Computed values

compound; symmetry; system; functional; remark; substitution energy [eV]
tetragonal lanthanum vanadate; -; Zr(V), 1-in-6 replacement; DFT-LDA; doubtful: it includes the strain energy of another functional's geometry; 1.5
Ti₄Ge₃Si₅; C2; Al(Ge) (site 2 of 3), 1-in-9 replacement; r2SCAN meta-GGA; -; 0.0
magnesium palladium phosphide MgPd₅P; P4/mmm; Li(Mg), 1-in-4 replacement; DFT (PBEsol); -; 1.3
GeSi₃C₃Sn; P3m1; In(Si) (next to 3 C), 1-in-12 replacement; DFT (PBE); doubtful: it includes the strain energy of another functional's geometry; -0.1
scandium gold silicide ScAuSi; P-6m2; Ag(Au), 1-in-8 replacement; DFT (PBEsol); -; 0.9
Au3TaS2Te2; Cmm2; Mo substituting for Ta, under -0.8% of biaxial strain in the (010) plane (on the ordered crystal's own axes), 1 in 4; DFT (PBE); doubtful: it includes the strain energy of another functional's geometry; 2.1
TiSnSe4; P3m1; Cr substituting for Sn, 1 in 4; SevenNet-0 (machine-learned potential); doubtful: it includes the strain energy of another functional's geometry; -0.7
Ti2NCl; P-6m2; O substituting for N, 1 in 9; DFT-LDA; doubtful: it includes the strain energy of another functional's geometry; -1.4
AgAlSSe; R3m; Sb substituting for Se, under +3% of biaxial strain in the (0001) plane (on the ordered crystal's own axes), 1 in 7; r2SCAN+D3(BJ)-ATM; -; 1.2
boron nitride; Cmc2₁; C(N), +1% biaxial strain in the (11-20) plane, 1/16 doping; DFT (PBEsol); -; 4.6
HgTe; P3221; Sb substituting for Te, under +2.25% of biaxial strain in the (0001) plane, 1 in 12; r2SCAN meta-GGA; -; 0.9
lithium titanium sulfide LiTi₃S₆; P-3m1; Sn(Ti) (site 2 of 2), 1-in-9 replacement; PBE+D3(BJ); -; 3.7
titanium tungsten molybdenum silicide Ti₂WMoSi₄; Pmm2; vanadium incorporated on the Ti sublattice (next to 4 Mo, 6 Si and 2 Ti), 1-in-8 replacement; DFT (PBEsol); -; 0.5
Mo₄SSeTe₆; Pm; Bi(Mo) (site 1 of 4), 1-in-8 replacement; rev-vdW-DF2; doubtful; 3.2
Zn₄SnSiO₈; I-4; Ga(Zn), 1-in-8 replacement; DFT (PBE); doubtful: it includes the strain energy of another functional's geometry; 0.3
antiperovskite Ca₃PbO; -; Cl(O), 1-in-7 replacement; DFT (PBEsol); -; 3.8
titanium niobium molybdenum silicide TiNb₂MoSi₈; C222; In(Si) (next to 1 Mo, 3 Nb, 9 Si and 1 Ti), 1-in-16 replacement; r2SCAN+D3(BJ); doubtful: it includes the strain energy of another functional's geometry; 1.6
aluminum hafnium zirconium carbide Al₄HfZrC₅; Cm; Cl(C) (site 5 of 5), 1-in-15 replacement; PET-OMAD-S (machine-learned potential); -; -0.8
HgAlInS₂Se₂; C2; Ga(Hg), 1-in-5 replacement; DFT (PBE); -; 0.0
Al₃GaSb₃Bi; Pmm2; Si(Al) (next to 1 Bi and 3 Sb), 1-in-12 replacement; PET-MAD-S 1.6 (machine-learned potential); -; 1.0
löllingite (iron diarsenide); -; Rh(Fe), 1-in-8 replacement; DFT-LDA; doubtful: it includes the strain energy of another functional's geometry; -0.1
GeSb2Te4; R-3m; Cd substituting for Sb, 1 in 8; PET-OMAD-S (machine-learned potential); -; -0.3
WMoS3Se; P3m1; Cr substituting for W, 1 in 4; DFT (PBE); doubtful: it includes the strain energy of another functional's geometry; 0.7
WC-type tungsten mononitride; -; Ta(W), 1-in-18 replacement; AM05; doubtful: it includes the strain energy of another functional's geometry; -2.1